DFT results

| Formula | Case | Theory | Remark | Result |
|---|---|---|---|---|
| non-crystalline SiO$_2$ with 4.1 surface OH groups per square nanometer | MoO2Br2 adsorbed on a full inhibitor layer of (dimethylamino)trimethylsilane (bound by SiMe3(NMe2) + H* → SiC3H9* + C2H7N; 2.8 per nm²), less one molecule per cell,, A = 1.45 nm² per cell | transition-state theory on HSE06-D3(BJ)//r2SCAN+rVV10 | not checked against measurements; one patch of a glass that a learned potential made; the slab has a lower form; with estimated vibrations | log10 k$_{des}$ (k$_{des}$ in s⁻¹) for desorption of the intact molecule at 250 °C 11.4; log10 k$_{des}$ (k$_{des}$ in s⁻¹) for desorption of the intact molecule at 400 °C 12.7 |
| clean Ru(0001) surface | isopropoxodimethylaluminium adsorbed on a full inhibitor layer of butanethiol (bound by BuSH → C4H9S* + ½ H2; 5.7 per nm²), less one molecule per cell,, A = 1.57 nm² per cell | transition-state theory on rev-vdW-DF2//r2SCAN+rVV10 | not checked against measurements; with estimated vibrations | log10 k$_{des}$ (k$_{des}$ in s⁻¹) for desorption of the intact molecule at 150 °C 12.9 |